First-principles data

We ran PBE on AlCl3 [R-3c] and found that its computed minimum vertical band gap is 3.152 eV.